DFT results

LAK on r2SCAN geometries run on a-InGaZnO4 model prepared by cooling at 3 K/ps, O atom (bonded to 2 In and 2 Zn; 2.96 Å from the defect) at interstitial H (charge +1; as a hydroxyl; nearest metals Zn at 2.4 Å, In at 2.6 Å, In at 2.7 Å, In at 2.8 Å and In at 2.8 Å) (remark: such values missed their lab check; a learned potential made the glass) finished: C_Q (e²qQ/h) of ¹⁷O = -2.51 MHz